rVV10 run on Mg2PbSiAs4 (I-4) (remark: doubtful: it includes the strain energy of another functional's geometry) finished: ΔEf = -0.21 eV per atom
SevenNet-l3i5 (machine-learned potential) run on Au2Pd2In (C2/m) finished: ΔEf = -0.31 eV per atom
MACE-MPA-0+D3(BJ) (machine-learned potential) run on ZnAgAsO4 (Cmcm) finished: ΔEf = -1.18 eV per atom
r²SCAN run on B3GaSb4 (P3m1) finished: ΔEf = 0.31 eV per atom
HSE run on In7AlAs8 (F-43m) finished: ΔEf = -0.40 eV per atom
DFT-LDA run on W3Mo (Pm-3n) finished: ΔEf = 0.10 eV per atom
HSE run on Cr4C5 (I4/m) finished: ΔEf = 0.99 eV per atom
GGA-PBEsol run on CTiV (P3m1), superlattice period 3 + 3 finished: ΔEf = -0.57 eV per atom
vdW-DF-cx run on CaPt2SiGe (I4mm) finished: ΔEf = -0.82 eV per atom
r²SCAN+SOC run on SrLiBi (P-6m2) finished: ΔEf = -0.88 eV per atom
GGA-PBEsol run on CoCuAl (I4mm) finished: ΔEf = -0.22 eV per atom
BEEF-vdW run on Zr2AlB6 (R-3m) finished: ΔEf = -0.64 eV per atom
RPA@r²SCAN run on HfNi2Si2 (I4/mmm) finished: ΔEf = -0.66 eV per atom
rev-vdW-DF2 run on Pd10ZnHg (C2/m) (remark: doubtful: it includes the strain energy of another functional's geometry) finished: ΔEf = -0.15 eV per atom
BLYP+D3(BJ) run on Hg2Zn3S4Se (R3m) (remark: doubtful: it includes the strain energy of another functional's geometry) finished: ΔEf = -0.66 eV per atom
r²SCAN+D4 run on Cs2K3NaH4F2 (C2) finished: ΔEf = -1.12 eV per atom
rVV10 run on Sc2O2IBr (C2/m) finished: ΔEf = -2.90 eV per atom
GGA-PBEsol run on Sc2InAlN4 (P3m1) finished: ΔEf = -1.21 eV per atom
HSE run on Mg3RhCd2 (P4/mmm) (remark: doubtful: it includes the strain energy of another functional's geometry) finished: ΔEf = -0.33 eV per atom
HSE run on LiAgB2S4 (I-4) finished: ΔEf = -0.61 eV per atom
r²SCAN run on MgZrIrIn (F-43m) finished: ΔEf = -0.60 eV per atom
RPA@r²SCAN run on MgSiN2 (P3m1) finished: ΔEf = -0.95 eV per atom
GGA-PBEsol run on Na2SrPbI6 (R3) finished: ΔEf = -1.37 eV per atom
r²SCAN run on MgLa2VO6 (R-3) finished: ΔEf = -3.34 eV per atom